DFT results

orthorhombic BeSiN$_2$ (Pna2$_1$, no. 33) by r2SCAN with the gap of HSE06, with independent particles -> largest principal refractive index at 1310 nm 2.05
Ti4NbC4 (C2/m) by r2SCAN meta-GGA -> r2SCAN electron-phonon resistivity at room temperature in the lowest-resistivity direction 16.93 μΩ cm, resistivity ratio of the least conductive to the most conductive direction at the r2SCAN level 1.86, electrical resistivity due to phonon scattering at 77 K, calculated with Ziman's formula and the r2SCAN functional 1.05 μΩ cm, temperature coefficient of the phonon-limited resistivity at room temperature 0.498 % per K, Drude relaxation time at room temperature (r2SCAN) 22.9 fs, plasma energy ħω_p (r2SCAN) 3.24 eV
chalcopyrite ZnSnP$_2$ by r2SCAN meta-GGA -> D$_{calc}$ 4.52 g cm⁻³, ΔE vs. competing phases -26 meV/atom, cohesion energy 3.14 eV atom⁻¹; vs measured: density 4.52 g/cm³ (chalcopyrite, 298 K, X-ray)
Sc4GeTe4 (C2/m) by r2SCAN meta-GGA -> atomic volume 27.0 Å³/atom